Simulation summary

compound & space group & case & method & remark & result \\
\hline
α-In2Se3-type monolayer of In2S3 in its polar form & - & the polar form is taken with its fourfold metal below and sixfold above, in an applied vertical field D/ε0, positive upward, atoms held fixed, steps are vacuum above minus below, without the applied field's own drop & DFT-PBEsol & not checked against measurements & electrostatic potential jump at a displacement field of 2 V/nm 59.1 mV \\
the gas-phase dissociative ionization e⁻ + SiH2(OEt)2 → SiH2(OEt) + OEt⁺ (rearranged) + 2 e⁻ & - & - & ωB97M-V//ωB97X-D3(BJ) & not checked against measurements & thermochemical onset at 0 K 11.29 eV \\
amorphous In-Ga-Zn-O (In:Ga:Zn = 2:2:1) & - & O atom (bonded to 3 In at 2.04 to 2.07 Å), pristine, quenched model 6 & DFT-r2SCAN & such values missed their lab check; a learned potential made the glass & ¹⁷O quadrupole coupling constant (C_Q) 4.51 MHz; electric field gradient asymmetry parameter 0.04 \\
amorphous In-Ga-Zn-O (In:Ga:Zn = 5:1:3) & - & O atom (bonded to 3 In and 1 Ga; 3.14 Å from the defect) at an O vacancy (charge 0; the missing O was bonded to 3 In and 1 Zn; nearest metals In at 1.7 Å, In at 1.8 Å, In at 2.7 Å, Zn at 2.7 Å and In at 3.6 Å) & DFT-r2SCAN & such values missed their lab check; a learned potential made the glass & ¹⁷O quadrupole coupling constant (C_Q) -1.69 MHz; electric field gradient asymmetry parameter 0.34 \\
m-HfO$_{2}$ & - & C$_{i}$ center, charge +2, C1 symmetry, local vibrational mode: the 3rd highest of 3, mostly of atoms other than the defect's C & DFT-r2SCAN & may lie within the host's longitudinal optical band & mode kinetic energy fraction on O at 1.31 Å from the defect's C 0.45; mode kinetic energy fraction on O at 1.33 Å from the defect's C 0.40; KE(defect C)/KE(mode) 0.10 \\
adsorbate-free W(100) & - & one impact of a neutral 25 eV He atom, incident at 90° to the surface plane, undeflected path 1.65 Å from one W and 1.80 Å from a second, both in the topmost layer, target temperature 0 K, depth increasing inward from the highest host atom & r2SCAN molecular dynamics & one trajectory, not a mean & projectile depth at 12.5 fs 0.65 Å; projectile depth at 13.8 fs 0.62 Å; projectile depth at 21.7 fs -0.11 Å; projectile depth at 28.2 fs -0.92 Å; projectile depth at 32.4 fs -1.81 Å; projectile depth at 38.4 fs -3.32 Å \\
short-circuited TiN(111)/wz-Al$_{0.67}$Sc$_{0.33}$N(0001)/TiN(111) heterostructure with each electrode terminated by its Ti plane & - & single-domain film 8 cation planes thick, atomically sharp contacts, less abundant cation ordered in zigzag chains, rock-salt TiN strained to match the film, interface at the head of the polarization vector & r2SCAN+rVV10 & not checked against measurements; the electrode is strained by up to 5.6% & d(outermost film cations–first electrode plane) 2.60 Å; out-of-plane buckling of the electrode's atomic layer adjacent to the film 0.21 Å; area-normalized Bader charge of the adjacent half-electrode -0.02 e/nm²; Bader atomic charge averaged over the film's outermost N atoms -2.23 e; maximum N–cation rumpling at the film's termination (positive for N outward) -0.52 Å \\
the aqueous oxidation of the Si-H bond of Si-H at a corner of a ten-atom cage cut from silicon and capped with H, as on a (111) face (a cluster model of silicon) by HO2⁻ & - & 3 further explicit waters, etchant at 1 mol/L, multistep oxidation & LC-ωPBE-D3(BJ)/SMD//B3LYP-D4 & this method missed its lab check; the change with temperature is unreliable & log₁₀(k$_{TST}$/s⁻¹) per bond (80 °C, [etchant] = 1 M) -5.4 \\
gas-phase reaction SbH2(NMe2) → SbH2 + NMe2 & - & - & ωB97M-V//PBE0-D3(BJ) & not checked against measurements & reaction enthalpy for bond cleavage at 298 K 199.9 kJ/mol; reaction Gibbs free energy at 298 K and 1 bar 150 kJ/mol; reaction Gibbs free energy at 500 K and 1 bar 116 kJ/mol; reaction Gibbs free energy at 700 K and 1 bar 84 kJ/mol \\
Pd$_{8}$In$_{2}$Se & P4/mmm, no. 123 & geometry optimized at the r²SCAN level & r2SCAN + Boltzmann transport with a constant mean free path & this method missed its lab check & initial slope dρ_H/dB of the ordinary Hall resistivity for B ∥ a at 295 K (negative if electron-like) 4.90 ×10⁻¹⁰ m³/C; low-field ordinary R$_{H}$ (295 K, H ∥ c) 5.85 ×10⁻¹⁰ m³/C; ordinary R$_{H}$ at 295 K (low-field limit, directional average, negative if electron-like) 5.22 ×10⁻¹⁰ m³/C \\
O vacancy in a stack of amorphous HfO$_{2}$ sandwiched between Ti$_{3}$AlC(001) electrodes & - & amorphous HfO$_{2}$ region, 3.6 Å away from the last atomic plane of the electrode at interface 2, bonded to 3×Hf, 7.2×10¹³ cm⁻² & DFT-r2SCAN & one site in one model; the oxide holds a little charge at the Fermi level; only its sign was checked against measurements & ΔΦ$_{B}$,n (> 0 when the effective work function increases) -0.05 eV \\
amorphous InGaZnO4 (cooled at 270 K/ps) & - & O atom (bonded to 1 In and 2 Zn at 1.85 to 2.08 Å), defect-free, quenched sample 2 & r2SCAN with semicore states & such values missed their lab check; a learned potential made the glass & ¹⁷O quadrupole coupling constant (C_Q) 3.13 MHz \\
gas-phase reaction BBr3(NHMe2) → BBr3 + HNMe2 & - & - & r2SCAN-D4//PBE0-D3(BJ) & this method missed its lab check & reaction enthalpy for bond cleavage at 298 K 134.5 kJ/mol \\
OH/H-terminated Si(100)-(2×1) (one of each per dimer, all OH on the same side of the dimer row) & - & surface Si atom (bonded to O and 2 Si, and to O of the adsorbate; 1.5 Å below the adsorbate-free surface's top heavy atom) beside reacted CO2 (inserted into a surface Si-Si bond), adsorbed at a surface density of 0.85 × 10¹⁴ per cm² & r2SCAN on r2SCAN+rVV10 geometries & other products may be lower & atoms-in-molecules (AIM) charge on Si in the ground state 1.54 e; Bader charge of Si with the core hole (hole charge included) 0.83 e \\
V_O with added H near the a-SiO$_{2}$/a-InGaZnO$_{4}$ interface (model 2) & - & d$_{int}$ = 1.2 Å (in a-InGaZnO$_{4}$, from interface #1) & HISS & one site in one model; the defect moves or rebonds away from this site; a nearby site is lower; a lower structure may be missing; the passivant doesn't stay bonded at the defect; an unsure charge correction; its depth differs with its charge; not checked against measurements & energy change on passivation, atoms exchanged with H$_{2}$ molecules, Fermi level at midgap of amorphous InGaZnO$_{4}$ (negative if exothermic) -2.67 eV \\
vacancy on an inner site of S in free-standing monolayer TiS3 & - & - & DFT-HSE06 & a shallow level, mostly set by the cell's size; depends on the cell's size; the same atoms are lower as another defect; such values missed their lab check & charge-state transition level (1+/0) referenced to the VBM 0.79 eV; donor ionization energy (1+/0) 0.30 eV; CTL (+1/0) w.r.t. vacuum -4.97 eV \\
gaseous GaS⁻ & - & singlet, anion of: gallium monosulfide & ωB97X-D3(BJ) & - & distance between Ga and S 2.114 Å \\
one additional Cu atom in an amorphous SiOₓ network with x = 1.5 & - & mean of per-cell minimum-energy sites & DD-PBE0 on r2SCAN geometries & not checked against measurements; the glass is a bond-switching model & charge-state transition level (1+/0) referenced to the VBM 3.18 eV; acceptor ionization energy (0/1-) 3.65 eV \\
H$_{3}$O⁺-assisted hydrolysis of Al(OH)$_{2}$(H$_{2}$O)–SbH$_{2}$ (a cluster mimicking AlSb) at the Al–Sb bond in water & - & 3 extra explicit H2O, [etchant] = 1 M, hydrolysis pathway & r2SCAN-D4/SMD//B3LYP-D4 & this method missed its lab check; the metal has fewer neighbors than in many solids, so may react far more easily than its film; the metal may hold too few waters; ωB97M-V's barriers on metals are below measured ones & Gibbs free energy of activation ΔG‡ at 25 °C for the greatest climb from the reactants or any previously reached minimum 37.3 kJ/mol; log₁₀(k$_{TST}$/s⁻¹) per bond (25 °C, [etchant] = 1 M) 6.3 \\
reaction Ti(N(CH3)2)(NH2)(Cp)* → Ti(N(CH3)2)(Cp)* + NH2* on N/Ti-terminated TiN(100) & - & - & r2SCAN+rVV10//rev-vdW-DF2 & this method puts whole depositions too far uphill & reaction energy with each species adsorbed separately 1.08 eV \\
Ga-Zn-O in the amorphous phase (Ga:Zn at. ratio 2:1) & - & O atom (bonded to 2 Ga and 1 Zn at 1.85 to 1.99 Å), pristine, quenched model 2 & LAK on r2SCAN geometries & such values missed their lab check; a learned potential made the glass & ¹⁷O quadrupole coupling constant (C_Q) 5.12 MHz \\
isolated Ca⁰–Hf⁰ atom pair & - & collision: head-on, energy: CM frame, electronic state: lowest found & scalar-relativistic PBE0 & not checked against measurements; lacks spin-orbit coupling, which matters here & r$_{min}$(E = 1 eV) 2.273 Å; r$_{min}$(E = 3 eV) 1.973 Å; r$_{min}$(E = 10 eV) 1.657 Å; r$_{min}$(E = 30 eV) 1.376 Å; r$_{min}$(E = 100 eV) 1.081 Å \\
WC & P-6m2 & randomly placed Cl atoms on C sites, 5.9 per 100 lattice sites, or 12% of the C sites & DFT-PBEsol & - & closest Cl···Cl contact 2.83 Å; d$_{min}$(Cl–C) 2.78 Å; d$_{min}$(Cl–W) 2.24 Å; closest C···C contact 2.81 Å; d$_{min}$(C–W) 2.07 Å; closest W···W contact 2.67 Å \\
AsH$_{3}$ on O-precovered Ru(0001) (quarter monolayer, hcp hollows, 2×2 periodicity) & - & molecularly adsorbed at 0.99 per nm² & vdW-DF2 & not checked against measurements; at best metastable, as a reacted form is lower in r2SCAN+rVV10 & adsorption energy (negative if bound) -0.93 eV \\
threefold-coordinated Si atom bonded to two Si and one O, close to the interface of HfO$_{2}$/SiO$_{2}$ on Si(001) & - & depth 0.6 Å in the Si, upper (001) face against SiO$_{2}$, interface 1 & DFT-HSE06 & one site in one model & net magnetic moment (spin only) in charge state -1 0.00 Bohr magnetons; shortest interatomic distance from the Si atom to a bonded neighbour, O, charge state -1 1.739 Å; IAO charge of the Si atom, charge state -1 0.17 e \\
overall reaction WO$_{2}$Cl$_{2}$(g) + 12 SiHCl$_{3}$(g) = WSi$_{2}$(s) + 8 SiCl$_{4}$(g) + 2 SiCl$_{3}$OH(g) + 5 H$_{2}$(g) & - & - & optB88-vdW//rev-vdW-DF2 & this method missed its lab check, putting depositions too far uphill & E$_{elec}$(products) − E$_{elec}$(reactants) -2.68 eV; free energy change of the reaction at 200 °C, 1 bar of each gas -2.79 eV; free energy change of the reaction at 300 °C, 1 bar of each gas -2.82 eV; free energy change of the reaction at 400 °C, 1 bar of each gas -2.84 eV \\
Cl substituting for one Al atom at a depth of 4.1 Å in Al/Co-terminated CoAl(110) & - & - & BEEF-vdW on rescaled rev-vdW-DF2 geometries & the same calculation in rev-vdW-DF2 missed its lab check on pure metals & substitutional formation energy E$_{f}$ (μ_Cl from gaseous HCl minus 1/2 H$_{2}$, μ_Al from bulk solid Al) 5.74 eV \\
Cu adatom on a free-standing graphene monolayer with one missing C atom & - & as adsorbed & r2SCAN+rVV10 & this method missed its lab check & out-of-plane distance from the centre plane of the sheet 1.17 Å \\
4H-SiC (P63mc) at a substitutional Ge doping level of 3.8×10²⁰/cm³ (0.781% of C lattice sites) & - & charge-neutral periodic doping, quasicubic site bonded to 4 silicon atoms, cell fixed to the undoped r2SCAN lattice, dopant site symmetry 3m, no spin-orbit interaction & LAK on r2SCAN geometries & not checked against measurements; another form is close in energy, and other methods may prefer it & computed energy gap between the highest occupied and lowest unoccupied bands of the doped cell on the k-point mesh 2.535 eV \\
adsorbate-free Mo(110) surface & - & ordered monolayer of the carboxylic acid C13H26O2 (R-COOH → RCOO* + ½ H2, R = dodecyl), areal density 4.09 nm⁻², 2-molecule supercell & rev-vdW-DF2 & a carboxylate has bent over, and binds through its carbon too & number of gauche dihedrals in the tail chains 0 per cell; average number of molecule–surface bonds 6 per molecule; bond length ⟨r(O_mol–Mo_surf)⟩ 2.18 Å; bond length ⟨r(C_mol–Mo_surf)⟩ 2.43 Å \\
bilayer of α-In2Se3 (fourfold side up) on α-In2Se3 (fourfold side down) midway between AbBcA BaCcB and AbBcA CbAaC stacking & - & registry given bottom first, anions in caps & optB86b-vdW & not checked against measurements; a layer's own planes slip at some shifts, so it may keep its form only by symmetry; sensitive to the choice of valence shells & ΔE vs. AbBcA BaCcB stacking 24.03 meV per unit cell; interlayer gap Δz between the interfacial atomic planes 3.080 Å \\
the gas-phase oxidative addition Ir(acac) + HI → IrH(acac)I & - & acac: acetylacetonate & r2SCAN-D4//ωB97X-D3(BJ) & the same calculation in ωB97M-V missed its lab check on transition metals' reaction enthalpies & ΔH$_{r}$(T = 298 K) -293.9 kJ/mol \\